formula & case & theory & maximum decelerating force on the outgoing fragment [eV/Å] & rise of the departing fragment at the greatest force [Å] \\
\hline
($\bar{1}$11) surface of monoclinic HfO$_2$, originally clean, then dosed with 0.8 HBr per nm² & recoil ejection of HfBr from the surface, kick along the outward normal to the group HfBr as a whole with ligands that it shared with its neighbours, which has 6 Hf-O and 2 Br-Hf bonds to the surface and whose Hf lies 2.03 Å below the highest atom, 1.31 nm² cell at 0 K, one trajectory after a recoil of 22.89 eV, the departing fragment being the kicked atoms with any ligands that hung on them, less any that have broken away & r2SCAN molecular dynamics & 6.47 & 0.71 \\
fluorinated anatase TiO2(001), with 4.7 terminal F per nm² & recoil ejection of TiF from the surface, kick along the outward normal to the group TiF as a whole, which has 4 Ti-O bonds to the surface and whose Ti lies 1.45 Å below the highest atom, 1.28 nm² cell at 0 K, one trajectory after a recoil of 15.42 eV, the departing fragment being the kicked atoms with any ligands that hung on them, less any that have broken away & r2SCAN molecular dynamics & 6.92 & 1.68 \\